{"formula": "Mg3Rh2Cd3", "sg": "P-62m", "xc": "r²SCAN", "permittivity at 633 nm (ε1)": -10, "permittivity at 633 nm (ε2)": 17}
{"formula": "Sr6PN2Cl3", "sg": "C2/m", "xc": "r2SCAN+rVV10 shifted to the HSE06 gap", "refractive index at long wavelengths": 2.14, "electronic permittivity": 4.56, "refractive index at 589 nm": 2.29, "birefringence at long wavelengths": 0.021, "birefringence at 589 nm": 0.048, "onset of direct absorption at 1 per μm [eV]": 2.70}
{"formula": "NbAgTl2S4", "sg": "Fddd, #70", "xc": "r2SCAN+rVV10 shifted to the HSE06 gap", "refractive index at 589 nm (along a)": 2.86, "refractive index at 589 nm (along b)": 2.83, "refractive index at 589 nm (along c)": 2.90}
{"formula": "Pb2AtBr3", "sg": "P3m1, #156", "xc": "r2SCAN+rVV10", "calculated band gap [eV]": 2.08}
{"formula": "Ga10PtCa2", "sg": "I4/mmm, #139", "xc": "r²SCAN", "density [g/cm³]": 6.47}
{"formula": "AuZrSb2", "sg": "Amm2, #38", "xc": "r²SCAN", "nearest neighbours (Au–Sb) [Å]": 2.78, "nearest neighbours (Zr–Au) [Å]": 2.92}
{"formula": "Bi2CoLa5", "sg": "Pbam, #55", "xc": "r2SCAN+rVV10", "mean interband ε2 from 800 to 2500 nm": 28}
{"formula": "Ga5Rh4Nb", "sg": "P4/mmm, #123", "xc": "r²SCAN", "width of hyperbolic range [eV]": 0.00, "mean interband ε2 from 800 to 2500 nm": 35}
{"formula": "Hg2SIBr", "sg": "C2/m, #12", "xc": "r2SCAN+rVV10", "mean Bader basin volume (Hg) [Å³]": 25.2, "mean Bader basin volume (S) [Å³]": 26.4, "mean Bader basin volume (I) [Å³]": 43.4, "mean Bader basin volume (Br) [Å³]": 34.9}
{"formula": "Ac2PrCs3Te6", "sg": "C2/m, #12", "xc": "r2SCAN+rVV10", "hole mass (along a) [m_e]": 0.62, "hole mass (along b) [m_e]": 0.62, "hole mass (normal to the ab plane) [m_e]": 2.7}
{"formula": "MoWVNb", "sg": "F-43m, #216", "xc": "r²SCAN", "plasma frequency [eV]": 7.50, "rms Fermi velocity [×10⁵ m/s]": 6.57, "resistivity times mean free path [×10⁻¹⁶ Ω m²]": 6.55}
{"formula": "KBiO3", "sg": "Pn-3", "xc": "r²SCAN", "shear modulus [GPa]": 31.9, "Young's modulus [GPa]": 82.2, "Poisson ratio": 0.29, "density [g/cm³]": 5.83, "hydrostatic bulk modulus [GPa]": 64.7, "universal anisotropy index": 0.56}
{"formula": "Cu2O7Se2", "sg": "Pba2, #32", "xc": "r2SCAN+rVV10", "bulk modulus [GPa]": 46}
{"formula": "C20H25NO4", "sg": "P1, #1", "xc": "r2SCAN+rVV10", "field gradient Vzz (N) [×10²¹ V/m²]": -11.0, "field gradient's asymmetry (N)": 0.11, "quadrupole coupling size (N) [MHz]": 5.42, "highest NQR line (N) [MHz]": 4.21}
{"formula": "Al2Th2Se", "sg": "R-3m, #166", "xc": "r2SCAN+rVV10", "wavelength (dip in reflectance) [nm]": 500, "reflectance (dip in reflectance) [%]": 44}
{"formula": "Na2Rh3O6", "sg": "C2/m", "xc": "r²SCAN", "electrons per atom (filled shells, Rh 4d)": 7.2, "band centre from the Fermi level (filled shells, Rh 4d) [eV]": -2.62, "electrons per atom (filled shells, O 2p)": 4.9, "band centre from the Fermi level (filled shells, O 2p) [eV]": -4.28}
{"formula": "Al2Au3Mg2", "sg": "C2/m, #12", "xc": "r²SCAN", "interband ε2 (0.5 eV)": 77, "interband ε2 (0.75 eV)": 51, "interband ε2 (1 eV)": 32, "interband ε2 (1.25 eV)": 25, "interband ε2 (1.5 eV)": 19, "interband ε2 (2 eV)": 15}
{"formula": "Rh2NaGeAs", "sg": "I4mm, #107", "xc": "r²SCAN", "interband ε2 (0.5 eV)": 21, "interband ε2 (0.75 eV)": 24, "interband ε2 (1 eV)": 18, "interband ε2 (1.25 eV)": 17, "interband ε2 (1.5 eV)": 13, "interband ε2 (2 eV)": 16}
{"formula": "Ru2MgCa2", "sg": "Immm, #71", "xc": "r²SCAN", "quadrupole coupling size (Mg) [MHz]": 16.7, "highest NQR line (Mg) [MHz]": 4.86, "field gradient Vzz (Ru) [×10²¹ V/m²]": 19.0, "field gradient's asymmetry (Ru)": 0.05, "quadrupole coupling size (Ru) [MHz]": 212, "highest NQR line (Ru) [MHz]": 63.5}
{"formula": "SrFe2Se4O12", "sg": "P2/m, #10", "xc": "r2SCAN+U", "calculated band gap [eV]": 2.57}
{"formula": "C8H2Ni2O6", "sg": "R-3", "xc": "r2SCAN+rVV10", "mean Bader basin volume (Ni) [Å³]": 10.8, "mean Bader basin volume (H) [Å³]": 5.8, "mean Bader basin volume (C) [Å³]": 9.0, "mean Bader basin volume (O) [Å³]": 14.1}
{"formula": "Ga2Pt9Mg", "sg": "P4/mmm, #123", "xc": "r²SCAN", "interband ε2 (0.5 eV)": 38, "interband ε2 (0.75 eV)": 44, "interband ε2 (1 eV)": 35, "interband ε2 (1.25 eV)": 27, "interband ε2 (1.5 eV)": 26, "interband ε2 (2 eV)": 35}
{"formula": "ZnScInTe3", "sg": "Pnma", "xc": "r2SCAN+rVV10", "calculated band gap [eV]": 0.88}
{"formula": "CuMg5", "sg": "P4/mmm, #123", "xc": "r²SCAN", "width of hyperbolic range [eV]": 0.00, "mean interband ε2 from 800 to 2500 nm": 56}